When the second intermediate in the aqueous cleavage of the Si-O bond of SiF3-OZr(OH)3 (a cluster model of a silicate of Zr) by acid hydrolysis with H3O⁺ (3 further explicit waters, etchant at 1 mol/L, associative path; at this point: adduct) is calculated with ωB97M-V/SMD//B3LYP-D4, the Wiberg bond order between the central Si and the leaving O is 0.51, the IAO net charge q(Si) of the central atom is 2.03 e and the IAO partial charge of the leaving oxygen atom is -0.84 e.
We ran ωB97M-V/SMD//B3LYP-D4 on the second transition state in the aqueous cleavage of the Si-O bond of Si(CH3)(OH)2-OSi(OH)3 (a cluster model of a low-k organosilicate) by H2F3⁻ (3 further explicit waters, etchant at 1 mol/L, associative path; at this point: H transfer) and found that its Wiberg bond order between the central Si and the leaving O is 0.39, its IAO net charge q(Si) of the central atom is 1.82 e and its IAO partial charge of the leaving oxygen atom is -0.93 e.
When the first transition state in the aqueous cleavage of the Si-O bond of SiF3-OSiF3 (a cluster model of SiO2) by H3PO4 (3 further explicit waters, etchant at 1 mol/L, associative path; at this point: Si-O forms and H transfer) is calculated with ωB97M-V/SMD//B3LYP-D4, the Wiberg bond order between the central Si and the leaving O is 0.70, the IAO net charge q(Si) of the central atom is 2.10 e, the IAO partial charge of the leaving oxygen atom is -1.01 e and the bond order (Wiberg) of the nascent Si–O bond is 0.20.
When the second transition state for Si–O bond breaking in SiO2 wet etching by aqueous F⁻ (cluster model Si(OH)2F-OSiH3) (no further explicit waters, etchant at 1 mol/L, associative path; at this point: Si-O breaks) is calculated with ωB97M-V/SMD//B3LYP-D4, the Wiberg bond order between the central Si and the leaving O is 0.11, the IAO net charge q(Si) of the central atom is 2.04 e and the IAO partial charge of the leaving oxygen atom is -1.13 e.
We ran ωB97M-V/SMD//B3LYP-D4 on TS2 for Si–O bond cleavage in Si(OSiH3)(OH)2-OSiH3 (SiO2 cluster model) by aqueous HF2⁻ (2 further explicit waters, etchant at 1 mol/L, associative path; at this point: H transfer) and found that its Wiberg bond order between the central Si and the leaving O is 0.43, its IAO net charge q(Si) of the central atom is 1.91 e and its IAO partial charge of the leaving oxygen atom is -0.91 e.
When the intermediate in the aqueous cleavage of the Si-O bond of Si(CH3)(OH)2-OSi(OH)3 (a cluster model of a low-k organosilicate) by H2PO4⁻ (3 further explicit waters, etchant at 1 mol/L, associative path; at this point: adduct) is calculated with ωB97M-V/SMD//B3LYP-D4, the Wiberg bond order between the central Si and the leaving O is 0.65, the IAO net charge q(Si) of the central atom is 1.78 e and the IAO partial charge of the leaving oxygen atom is -1.02 e.
When TS3 (aq.) of Si-O bond hydrolysis in cluster Si(OH)3-OSi(OSiH3)3 modelling SiO2 by neutral water (3 further explicit waters, in pure water, associative path; at this point: H transfer) is calculated with ωB97M-V/SMD//B3LYP-D4, the Wiberg bond order between the central Si and the leaving O is 0.40, the IAO net charge q(Si) of the central atom is 1.87 e and the IAO partial charge of the leaving oxygen atom is -0.90 e.
We ran ωB97M-V/SMD//B3LYP-D4 on the fifth transition state in the aqueous cleavage of the Si-O bond of SiF3-OTi(OH)3 (a cluster model of a silicate of Ti) by HF (3 further explicit waters, etchant at 1 mol/L, associative path; at this point: Si-O breaks) and found that its Wiberg bond order between the central Si and the leaving O is 0.11, its IAO net charge q(Si) of the central atom is 2.02 e and its IAO partial charge of the leaving oxygen atom is -0.76 e.
We ran ωB97M-V/SMD//B3LYP-D4 on the first transition state in the aqueous cleavage of the Si-O bond of SiF3-OAl(OH)2(H2O) (a cluster model of a silicate of Al) by acid hydrolysis with H3O⁺ (3 further explicit waters, etchant at 1 mol/L, associative path; at this point: Si-O forms and H transfer) and found that its Wiberg bond order between the central Si and the leaving O is 0.83, its IAO net charge q(Si) of the central atom is 2.01 e, its IAO partial charge of the leaving oxygen atom is -1.08 e and its bond order (Wiberg) of the nascent Si–O bond is 0.38.
We ran ωB97M-V/SMD//B3LYP-D4 on the second intermediate in the aqueous cleavage of the Si-O bond of SiF3-OSi(OH)3 (a cluster model of SiO2) by water (no further explicit waters, etchant at 1 mol/L, associative path; at this point: adduct) and found that its Wiberg bond order between the central Si and the leaving O is 0.32, its IAO net charge q(Si) of the central atom is 2.06 e and its IAO partial charge of the leaving oxygen atom is -0.83 e.
We ran ωB97M-V/SMD//B3LYP-D4 on the first activated complex formed when an aqueous OH⁻ ion breaks the silicon–oxygen bond of the SiO2 model compound Si(OSiH3)F2-OSiH3 (6 further explicit waters, etchant at 1 mol/L, associative path; at this point: Si-O forms and H transfer) and found that its Wiberg bond order between the central Si and the leaving O is 0.76, its IAO net charge q(Si) of the central atom is 2.01 e, its IAO partial charge of the leaving oxygen atom is -1.01 e and its bond order (Wiberg) of the nascent Si–O bond is 0.18.
We ran ωB97M-V/SMD//B3LYP-D4 on the second transition state in the aqueous cleavage of the Si-O bond of Si(OH)2-O in the ring Si(OH)2O(SiH2O)3 (a cluster model of SiO2) by water (helped by NH3) (3 further explicit waters, etchant at 1 mol/L, associative path; at this point: Si-O breaks) and found that its Wiberg bond order between the central Si and the leaving O is 0.25, its IAO net charge q(Si) of the central atom is 1.88 e and its IAO partial charge of the leaving oxygen atom is -1.02 e.
When the fifth transition state in the aqueous cleavage of the Si-O bond of Si(NH2)3-OSiH3 (a cluster model of silicon oxynitride) by HF with H3PO4 (3 further explicit waters, etchant at 1 mol/L, its parts already together, associative path; at this point: Si-O breaks and 2 H transfers) is calculated with ωB97M-V/SMD//B3LYP-D4, the Wiberg bond order between the central Si and the leaving O is 0.05, the IAO net charge q(Si) of the central atom is 1.86 e and the IAO partial charge of the leaving oxygen atom is -0.92 e.
We ran ωB97M-V/SMD//B3LYP-D4 on the second transition state in the aqueous cleavage of the Si-O bond of SiF3-OZr(OH)3 (a cluster model of a silicate of Zr) by F⁻ (3 further explicit waters, etchant at 1 mol/L, associative path; at this point: 2 H transfers) and found that its Wiberg bond order between the central Si and the leaving O is 0.73, its IAO net charge q(Si) of the central atom is 2.03 e and its IAO partial charge of the leaving oxygen atom is -0.95 e.
We ran ωB97M-V/SMD//B3LYP-D4 on the third intermediate in the aqueous cleavage of the Si-O bond of SiF2-O in the ring SiF2O(SiH2O) (a cluster model of strained SiO2) by H3PO4 (3 further explicit waters, etchant at 1 mol/L, associative path; at this point: adduct) and found that its Wiberg bond order between the central Si and the leaving O is 0.48, its IAO net charge q(Si) of the central atom is 1.91 e and its IAO partial charge of the leaving oxygen atom is -0.98 e.
When the first transition state in the aqueous cleavage of the Si-O bond of Si(OH)3-OC(O)CH3 (a cluster model of deposited SiO2) by F⁻ (3 further explicit waters, etchant at 1 mol/L, associative path; at this point: Si-F forms) is calculated with ωB97M-V/SMD//B3LYP-D4, the Wiberg bond order between the central Si and the leaving O is 0.56, the IAO net charge q(Si) of the central atom is 1.90 e, the IAO partial charge of the leaving oxygen atom is -0.68 e and the bond order (Wiberg) of the nascent Si–F bond is 0.17.
When the second intermediate in the F⁻-mediated aqueous cleavage of the Si-O bond of the SiO2 model cluster Si(OSiH3)F2-OSiH3 (2 further explicit waters, etchant at 1 mol/L, associative path; at this point: adduct) is calculated with ωB97M-V/SMD//B3LYP-D4, the Wiberg bond order between the central Si and the leaving O is 0.55, the IAO net charge q(Si) of the central atom is 1.93 e and the IAO partial charge of the leaving oxygen atom is -1.02 e.
We ran ωB97M-V/SMD//B3LYP-D4 on the second transition state in the aqueous cleavage of the Si-O bond of SiH(GeH3)2-OH (a cluster model of SiGe) by F⁻ (3 further explicit waters, etchant at 1 mol/L, associative path; at this point: Si-O breaks and 2 H transfers) and found that its Wiberg bond order between the central Si and the leaving O is 0.15, its IAO net charge q(Si) of the central atom is 0.80 e and its IAO partial charge of the leaving oxygen atom is -0.76 e.
We ran ωB97M-V/SMD//B3LYP-D4 on the intermediate (INT) along the aqueous-phase pathway for Si–O bond breaking by F⁻ in the Si(OSiH3)(OH)2-OSiH3 cluster model of SiO2 (no further explicit waters, etchant at 1 mol/L, associative path; at this point: adduct) and found that its Wiberg bond order between the central Si and the leaving O is 0.63, its IAO net charge q(Si) of the central atom is 1.90 e, its IAO partial charge of the leaving oxygen atom is -1.02 e and its Wiberg bond index of the newly formed Si–F bond is 0.46.
We ran ωB97M-V/SMD//B3LYP-D4 on the second transition state in the aqueous cleavage of the Si-O bond of Si(OSi(OH)3)2(OH)-OSi(OH)3 (a cluster model of SiO2) by H3PO4 (3 further explicit waters, etchant at 1 mol/L, associative path; at this point: H transfer) and found that its Wiberg bond order between the central Si and the leaving O is 0.44, its IAO net charge q(Si) of the central atom is 1.89 e and its IAO partial charge of the leaving oxygen atom is -0.92 e.
When the second transition state in the aqueous cleavage of the Si-O bond of SiF3-OSi(OH)3 (a cluster model of SiO2) by H3PO4 (4 further explicit waters, etchant at 1 mol/L, associative path; at this point: Si-O forms) is calculated with ωB97M-V/SMD//B3LYP-D4, the Wiberg bond order between the central Si and the leaving O is 0.63, the IAO net charge q(Si) of the central atom is 2.00 e, the IAO partial charge of the leaving oxygen atom is -1.01 e and the bond order (Wiberg) of the nascent Si–O bond is 0.06.
We ran ωB97M-V/SMD//B3LYP-D4 on the third transition state in the aqueous cleavage of the Si-O bond of SiF3-OSn(OH)3 (a cluster model of a silicate of Sn) by HF (3 further explicit waters, etchant at 1 mol/L, associative path; at this point: Si-O forms) and found that its Wiberg bond order between the central Si and the leaving O is 0.58, its IAO net charge q(Si) of the central atom is 2.06 e, its IAO partial charge of the leaving oxygen atom is -0.83 e and its bond order (Wiberg) of the nascent Si–O bond is 0.05.
When the first intermediate along the aqueous acid-hydrolysis pathway, with H3O⁺, for the Si-O bond of Si(OH)3-OSiH3 (SiO2 cluster) (4 further explicit waters, etchant at 1 mol/L, associative path; at this point: adduct) is calculated with ωB97M-V/SMD//B3LYP-D4, the Wiberg bond order between the central Si and the leaving O is 0.61, the IAO net charge q(Si) of the central atom is 1.89 e and the IAO partial charge of the leaving oxygen atom is -1.04 e.
When the second transition state in the aqueous cleavage of the Si-O bond of Si(C(CH3)3)(CH3)2-OSiH3 (a cluster model of a silylated oxide or low-k film) by F⁻ (3 further explicit waters, etchant at 1 mol/L, associative path; at this point: Si-O breaks) is calculated with ωB97M-V/SMD//B3LYP-D4, the Wiberg bond order between the central Si and the leaving O is 0.23, the IAO net charge q(Si) of the central atom is 1.53 e and the IAO partial charge of the leaving oxygen atom is -1.02 e.